First-principles data

| compound | case | functional | remark | result |
|---|---|---|---|---|
| one Sn atom on free-standing monolayer 1T-SnS2 with one S vacancy in the upper face | - | HSE06+rVV10 on r2SCAN+rVV10 geometries | not checked against measurements | through-layer migration barrier for an atom landing on the upper face, relative to its landing site 2.35 eV; activation energy for passing through the sheet from below, starting from the landing site 2.25 eV |
| one Sn atom on free-standing monolayer h-BN with a four-atom hole (one N and its three neighbours) whose 6 rim atoms are replaced by O | - | rev-vdW-DF2 on r2SCAN+rVV10 geometries | not checked against measurements; assumes that the spin changes freely | barrier to cross the sheet from its landing position 1.15 eV |
| single Mn atom on freestanding 1H-WSe2 monolayer with two adjacent Se vacancies in the top Se layer | - | r2SCAN+rVV10 | not checked against measurements | through-layer migration barrier for an atom landing on the upper face, relative to its landing site 3.23 eV; activation energy for passing through the sheet from below, starting from the landing site 1.01 eV |
| single Mo adatom on a free-standing pristine 1T-TiS2 monolayer | - | HSE06+rVV10 on r2SCAN+rVV10 geometries | not checked against measurements | barrier to cross the sheet from its landing position 1.33 eV; energy barrier for passing through the monolayer from its lowest-energy site 1.85 eV |
| single K adatom on a free-standing pristine 1T-HfS2 monolayer | - | rev-vdW-DF2 on r2SCAN+rVV10 geometries | not checked against measurements; may not be converged | barrier to cross the sheet from its landing position 6.40 eV |
| one Bi atom on unsupported monolayer h-BN with a four-atom pore (one B and its three neighbours missing) | - | RPBE on r2SCAN+rVV10 geometries | not checked against measurements | barrier to cross the sheet from its landing position 3.46 eV |
| single Cu atom on a pristine graphene monolayer without a substrate | - | rev-vdW-DF2 on r2SCAN+rVV10 geometries | not checked against measurements | barrier to cross the sheet from its landing position 8.30 eV |
| individual Mn atom on free-standing graphene with a pore-6 defect (six atoms of one ring removed) and 6 O substitutionals on the rim sites | - | r2SCAN+rVV10 | not checked against measurements | barrier to cross the sheet from its landing position 1.10 eV |
| single Sr adatom on substrate-free graphene with a Stone-Wales defect | - | r2SCAN+rVV10 | not checked against measurements | barrier to cross the sheet from its landing position 10.43 eV |
| Y single atom on pristine 1H-phase TaS2 monolayer, free-standing | - | rev-vdW-DF2 | not checked against measurements | barrier to cross the sheet from its landing position 3.97 eV |
| single Ti adatom on a free-standing pristine 1T-PtSe2 monolayer | - | rev-vdW-DF2 on r2SCAN+rVV10 geometries | not checked against measurements; may not be converged; a trap on the path costs more to leave | barrier to cross the sheet from its landing position 0.11 eV |
| single Co atom on a pristine graphene monolayer without a substrate | - | RPBE on r2SCAN+rVV10 geometries | not checked against measurements; assumes that the spin changes freely | barrier to cross the sheet from its landing position 6.94 eV |
| one Co atom on free-standing pristine monolayer 1T-HfSe2 | - | HSE06+rVV10 on r2SCAN+rVV10 geometries | not checked against measurements; assumes that the spin changes freely | barrier to cross the sheet from its landing position 2.01 eV; energy barrier for passing through the monolayer from its lowest-energy site 1.99 eV |
| one Ni atom on suspended monolayer 1H-MoS2 where the two S atoms of one column are both exchanged for O | - | RPBE on r2SCAN+rVV10 geometries | not checked against measurements; assumes that the spin changes freely | barrier to cross the sheet from its landing position 3.78 eV |
| lone vanadium adatom on suspended monolayer 1H-MoS2 with a molybdenum monovacancy | - | HSE06+rVV10 on r2SCAN+rVV10 geometries | not checked against measurements; a trap on the path costs more to leave; leaving the opening costs more; this method shows no barrier at that structure | barrier to cross the sheet from its landing position -0.13 eV |
| one Ni atom on free-standing monolayer 1T-HfS2 with two S vacancies, one in each face and as close as they can be | - | r2SCAN+rVV10 | not checked against measurements | barrier to cross the sheet from its landing position 1.51 eV |
| one Co atom on free-standing pristine monolayer 1H-MoSe2 | - | r2SCAN+rVV10 | not checked against measurements | barrier to cross the sheet from its landing position 0.81 eV |
| single K atom on free-standing ML 1T-ZrS2 with a top-bottom S vacancy pair at the shortest possible separation | - | HSE06+rVV10 on r2SCAN+rVV10 geometries | not checked against measurements; the empty opening is metastable | barrier to cross the sheet from its landing position 1.83 eV; energy barrier for passing through the monolayer from its lowest-energy site 2.15 eV |
| single S atom on a freestanding h-BN monolayer with one N vacancy | the relaxed defect's two sides differ, and one is called the upper | r2SCAN+rVV10 | r2SCAN+rVV10 missed the one such barrier measured; only between two bound sites, not for getting free; leaving the opening costs more | barrier to pass through the sheet from where it lands (from above) 1.85 eV; barrier to pass through the sheet from where it lands (from below) 1.85 eV |
| one Ti atom on free-standing monolayer 1H-MoSe2 with a vacancy of one Mo and three of its Se neighbours (cut from the upper face) | - | rev-vdW-DF2 on r2SCAN+rVV10 geometries | not checked against measurements; assumes that the spin changes freely; leaving the opening costs more | through-layer migration barrier for an atom landing on the upper face, relative to its landing site 1.01 eV; activation energy for passing through the sheet from below, starting from the landing site 1.00 eV |
| Rh single atom + V_Te(top) + V_Te(bottom), same column, in free-standing 1H-MoTe2 monolayer | - | RPBE on r2SCAN+rVV10 geometries | not checked against measurements; a trap on the path costs more to leave; leaving the opening costs more | barrier to cross the sheet from its landing position 0.25 eV |
| one cadmium atom on a free-standing graphene sheet with a 21.8° tilt boundary of 5- and 7-membered carbon rings | - | HSE06+rVV10 on r2SCAN+rVV10 geometries | not checked against measurements | barrier to cross the sheet from its landing position 10.29 eV |
| one K atom on free-standing monolayer 1T-SnS2 with two S vacancies, one in each face and as close as they can be | - | RPBE on r2SCAN+rVV10 geometries | not checked against measurements; the highest hop lies on one face, not in the crossing | barrier to cross the sheet from its landing position 1.12 eV |
| Li single atom on free-standing 1H-phase MoS2 monolayer with one Nb dopant occupying one Mo site | - | r2SCAN+rVV10 | not checked against measurements | barrier to cross the sheet from its landing position 5.54 eV |